Simulation summary

rev-vdW-DF2 predicts that atomic H on the Si-terminated tetragonal WSi2(112) surface (1.2 H atoms/nm², most stable site) has a ν_min(H) (lowest of 3 modes, fixed host) of 508 1/cm, a median of the three hydrogen vibration frequencies in the rigid-lattice approximation of 594 1/cm and a frequency ν of the stiffest of the three localized H modes with the host held fixed of 2013 1/cm.

r2SCAN with HSE06 band edges predicts that an arsenic-for-hafnium substitution in m-HfO2 (remark: this method missed its lab check) has a maximum stable charge state, q_max of 1 e and a lowest stable charge state of -1 e.

HSE06-D3(BJ)//r2SCAN+rVV10 gives tricarbonyl(trimethylenemethane)ruthenium adsorbed on a full inhibitor layer of dichlorodimethylsilane (bound by SiMe2Cl2 + H* → SiC2H6Cl* + HCl; 2.6 per nm²), less one molecule per cell, on NH2/NH-terminated amorphous Si3N4 (4.3 NH2/nm², 4.3 NH/nm²) (1.16 nm² cell) (remark: not checked against measurements; one patch of a glass that a learned potential made; the slab has a lower form) an adsorption energy of the intact molecule, negative when bound of -0.62 eV.

transition-state theory on rev-vdW-DF2//r2SCAN+rVV10 predicts that the reaction TiCl4 → TiCl3* + Cl* (with one of the surface's OH pulled off it and onto the Ti, so that the unit has no bond to the surface) on Cu2O(100) with 5.6 bridging OH per 100 Å² (model for the native oxide on copper) (1.43 nm² cell, gas at 10 Pa) (remark: this method missed its lab check on sticking probabilities; includes a rearrangement of the surface) has a lg(k/s⁻¹) for the reaction starting from the adsorbed state, 250 °C of 12.2.

r²SCAN gives an In atom (bonded to 4 O at 2.03 to 2.11 Å) in amorphous InGaZnO4 of low density (5.24 g/cm³) (defect-free, quenched sample 1) (remark: such values missed their lab check, which had only other elements; a learned potential made the glass) a ¹¹⁵In quadrupole coupling C_Q (eQV_zz/h) of 272 MHz and an EFG asymmetry parameter η of 0.56.

r2SCAN+rVV10 predicts that antipolar o-Hf0.5Zr0.5O2 (Pbca) with Ti substituted at 6.25% of the cation sites (clamped to the polar phase's (001) plane at +3% biaxial strain, in its own lowest orientation, one quasi-random Hf15Zr15Ti2O64 cell) (remark: not checked against measurements) has a minimum pseudocubic lattice parameter of 4.872 angstrom, a second-longest pseudocubic lattice parameter of 5.169 angstrom and a longest pseudocubic lattice parameter of 5.400 angstrom.

harmonic transition-state theory on rev-vdW-DF2 predicts that the reaction CH3CH* + O* → CH2CH* + OH* on Ru(10-11) (remark: this method missed its lab check on barriers) has a common logarithm of the rate constant of the forward reaction in s⁻¹ per site, at 200 °C and unit coverages of 0.4, a common logarithm of the rate constant of the forward reaction in s⁻¹ per site, at 300 °C and unit coverages of 2.5, a common logarithm of the rate constant of the forward reaction in s⁻¹ per site, at 400 °C and unit coverages of 4.0 and a 300 °C reverse rate constant per site at unit coverages, log10(k/s⁻¹) of 5.6.

harmonic transition-state theory on RPBE//rev-vdW-DF2 predicts that the dissociation of adsorbed WH into adsorbed W and H on W(110) has a log10(k_f/s⁻¹) at 200 °C of 11.8, a log10(k_f/s⁻¹) at 300 °C of 12.0, a log10(k_f/s⁻¹) at 400 °C of 12.2 and a 300 °C reverse rate constant per site at unit coverages, log10(k/s⁻¹) of 9.7.

ωB97M-V//ωB97X-D3(BJ) gives the gas-phase dissociation LaHEt2⁺ (rearranged) → LaEt2⁺ + H (remark: not checked against measurements) a ΔE_diss(0 K) of 0.74 eV.

rev-vdW-DF2 predicts that the reaction SiI2N(CH3)2* → N(CH3)2* + SiI2* on Si-terminated TaSi2(10-12) (remark: not checked against measurements) has a reaction energy at infinite separation of the adsorbed species of 0.01 eV.

PBEsol on r2SCAN geometries predicts that substitutional Nb on the Mo site at a stacking fault on the (110) plane in tetragonal MoSi2 (space group I4/mmm, no. 139) (with a shift of 1/4[1-11]) (remark: not checked against measurements) has a segregation energy at the site closest to the fault plane (negative = bound) of -0.006 eV and an E_seg at the most stable site near the fault, negative for binding of -0.088 eV.

r2SCAN+rVV10 predicts that pseudomorphic Ru on Re(0001) (1 monolayer) has a work function Φ of 4.53 eV, a d_min(first layer–Re_sub) of 2.57 angstrom, a Bader charge per atom in the first layer of -0.20 e, an absolute value of the Hirshfeld-projected spin moment per atom, top layer of 0.00 Bohr magnetons and a d-band center of the topmost atomic layer (E_F = 0) of -1.48 eV.

optB88-vdW//rev-vdW-DF2 gives the reaction Ti(C6H6)2(g) + 1/2 [Al(N(CH3)2)3]2(g) + 33/2 H2(g) → TiAl(s) + 3 CH3NCH2(g) + 12 CH4(g) (remark: this method missed its lab check, putting depositions too far uphill) an electronic energy change of the reaction, ΔE of -7.82 eV, a Gibbs free energy of reaction at 200 °C and 1 bar partial pressure of each gas of -5.32 eV, a Gibbs free energy of reaction at 300 °C and 1 bar partial pressure of each gas of -5.25 eV and a Gibbs free energy of reaction at 400 °C and 1 bar partial pressure of each gas of -5.13 eV.

rev-vdW-DF2 predicts that the reaction cyclo[CH2CH2CH2CH2CH2CH]* → cyclo[CH2CH2CH2CH2CHCH]* + H* on N/Ti-terminated TiN(100) (remark: this method missed its lab check) has an E_a from the adsorbed reactant of 1.12 eV.

r2SCAN+rVV10 gives the reaction Al(py)* + 3 F* → Al vacancy + AlF3(py)(g) (py = pyridine) at a top Al atom (originally bonded to 2 O and 2 F) on am-Al2O3 with 7.2 F per nm² of surface (1.11 nm² cell) (remark: not checked against measurements; one patch of a glass that a learned potential made; the surface is metastable, as it has a lower form) an energy change on desorption of the etch product of 3.26 eV.

RPBE on rescaled r2SCAN geometries gives an isolated [100] nanowire with a diameter of 0.58 nm, made of cubic RhAl (space group Pm-3m, no. 221) (6 atoms per repeat, as Al3Rh3) a Fermi-level DOS per atom of 0.611 states/(eV atom).

HSE06 on r2SCAN+rVV10 geometries predicts that rutile-type TiO2 ((101) film strained 50% of the way to the lattice of RuO2, space group P21/c) (remark: not checked against measurements) has a computed bandgap of 3.42 eV.

LAK on r2SCAN geometries predicts that an O atom (bonded to 3 In and 1 Ga; 2.96 Å from the defect) at an O vacancy holding two H (charge +2; as one H on metal and a hydroxyl; the missing O was bonded to 3 In and 1 Zn; nearest metals Zn at 1.8 Å, In at 2.1 Å, In at 2.4 Å, In at 2.4 Å and Ga at 3.8 Å) in amorphous In-Ga-Zn oxide (In:Ga:Zn = 2:1:1) (remark: such values missed their lab check; a learned potential made the glass) has a ¹⁷O C_Q of -2.16 MHz.

HSE06 predicts that a substitutional aluminum impurity in diamond (C) (charge +1, spin 1, about C3v symmetry) (remark: probably depends on the cell's size) has an integrated spin density summed over all Al sites of 0.11 electrons and an integrated spin density summed over all C sites of 1.89 electrons.

HSE06 on r2SCAN geometries predicts that an In atom (bonded to 6 O; 2.84 Å from the defect) at interstitial H (charge -1; as a hydroxyl; nearest metals In at 2.6 Å, In at 2.7 Å, In at 2.8 Å, In at 2.8 Å and In at 3.1 Å) in amorphous In2O3 (a-In2O3) (remark: such values missed their lab check, which had only other elements; a learned potential made the glass; it may ionize in a larger cell; metals trap two of the electrons, and in HSE06 such forms are almost never as stable as charge +1; includes a lasting rearrangement of the glass) has a ¹¹⁵In quadrupole coupling C_Q (eQV_zz/h) of -196 MHz.

rev-vdW-DF2 predicts that Ni_Si in IrSi(011) (Si termination, depth 2.7 Å) (axes b < a < c) (remark: this method missed its lab check on pure metals) has a substitution energy relative to bulk Si and ferromagnetic bulk Ni of 2.79 eV and a ΔE_seg (this site minus the equivalent site at 4.5 Å depth) of 0.12 eV.

r²SCAN predicts that AlN (space group P63mc) (wurtzite structure, in tension along [10-10], other stresses relaxed) has an energy relative to the unstrained structure at 1% tensile strain of 1.1 meV/atom, an energy relative to the unstrained structure at 2.5% tensile strain of 7.0 meV/atom, an energy relative to the unstrained structure at 5% tensile strain of 27.5 meV/atom, an energy relative to the unstrained structure at 7.5% tensile strain of 60.7 meV/atom, an energy relative to the unstrained structure at 10% tensile strain of 105.2 meV/atom and an energy relative to the unstrained structure at 12.5% tensile strain of 159.4 meV/atom.

ωB97M-V//ωB97X-D3(BJ) gives the gas-phase dissociative ionization e⁻ + V(O)Me2 → VMe2 + O⁺ + 2 e⁻ (remark: not checked against measurements; unsure, as CCSD(T) disagrees) a thermochemical threshold at 0 K of 20.01 eV.

r²SCAN gives Mn replacing Al at the peak of the γ-surface path for a 1/6[11-2] displacement on (111) in cubic Al (space group Fm-3m, no. 225) a nearest-neighbour distance of Mn at the site closest to the fault plane of 2.731 angstrom, a shortest interatomic distance to Mn at a site far from the fault of 2.779 angstrom and a relaxation volume far from the fault of -3.9 Å3.

transition-state theory on ωB97M(2)//PBE0-D3(BJ) gives the gas-phase reaction AlH2(SMe) → AlH + MeSH (remark: not checked against measurements; the program warned about an electronic state) a lg(k∞/s⁻¹) at T = 200 °C of -16.9, a lg(k∞/s⁻¹) at T = 300 °C of -11.6 and a lg(k∞/s⁻¹) at T = 400 °C of -7.8.

r2SCAN+rVV10 predicts that an interstitial O atom located within the sheet of suspended monolayer BiOCl (remark: the carrier is lower when delocalised; the same atoms are lower as another defect; such values missed their lab check) has an acceptor level (1-/0) above E_v of 3.69 eV, an acceptor level (1-/0) below E_c of -0.50 eV and a defect level ε(0/-1) with respect to the vacuum level of -4.02 eV.

CCSD(T)//PBE0-D3(BJ) predicts that the gas-phase reaction RuCl3 + SiH4 → RuHCl2 + SiH3Cl (remark: not checked against measurements; the program warned about an electronic state; the reactants first form a complex; oxidative addition wasn't searched) has a one-step enthalpic barrier at 298 K, measured from the isolated reactants of -41.4 kJ/mol.

ωB97M-V//ωB97X-D3(BJ) gives gaseous Co(CO)(NO)(PF3) (name: carbonyl(nitrosyl)(trifluorophosphine)cobalt) (remark: not checked against measurements; spin-contaminated) an ionization energy without geometry relaxation of 8.01 eV, an adiabatic ionisation energy of 7.32 eV, a VEA of 1.22 eV, an adiabatic EA of 1.79 eV and a vertical electron detachment energy of the anion of 2.32 eV.

rev-vdW-DF2 predicts that the reaction CHCHO* → HCO* + CH* on Ir(111) (remark: this method missed its lab check) has an E_a from the adsorbed reactant of 0.60 eV.

HSE06 on r2SCAN+rVV10 geometries gives P42/nmc-phase HfO2 whose cation sites are 3.12% Ca and whose O sites are 1.56% vacant, the vacancies compensating the dopant (clamped to the polar phase's (111) plane at +3% biaxial strain, in its own lowest orientation, one quasi-random Hf31CaO63 cell) (remark: not checked against measurements; the tetragonal cell is distorted, and is tetragonal only on average) a highest occupied state relative to that of the polar Pca2_1 film (anion alignment) of 0.08 eV and a conduction band minimum relative to that of the polar Pca21 film (aligned at the anions) of 0.42 eV.

HSE06 on r2SCAN geometries gives an O atom (bonded to 1 In and 3 Ga; 2.82 Å from the defect) at interstitial H (charge -1; as H on metal; nearest metals Ga at 1.6 Å, Ga at 2.2 Å, Ga at 3.2 Å, Ga at 3.3 Å and In at 3.4 Å) in amorphous mixed oxide of indium, gallium and zinc in the atomic proportions 1:4:1 (remark: such values missed their lab check; a learned potential made the glass; usually not the lowest form at this charge; includes a lasting rearrangement of the glass) a ¹⁷O C_Q of 3.90 MHz.

LDA on r2SCAN+rVV10 geometries gives an M-phase (P21/c) ZrO2 (001) film with 6 layers of metal ions and vacuum on both sides (with 1 H2O taken up on each face per 27 Å² cell) (remark: not checked against measurements; sensitive to the arrangement of H) an absolute value of the vacuum-level discontinuity across the film of 0.00 eV.